Calculated properties

crystal; space group; system; functional; remark; result
Ti2RhGa3; P63/mmc; -; r²SCAN; -; average DOS within approximately ±0.4 eV of the Fermi level 0.547 states/eV per atom
Ti3RuCu2; P4/mmm, no. 123; V_Ru×, 24-atom simulation cell; HSE12; doubtful; net spin magnetisation per cell 10.12 μ_B
ordered PbS0.25Se0.5Te0.25; Cmmm, no. 65; Pb_Te×, 32-atom simulation cell; r²SCAN; -; calculated energy gap between occupied and unoccupied states 0.000 eV
ZnPSeS2; C2/m, no. 12; -; HSE06+D3; -; average spacing between neighboring layers 6.733 angstrom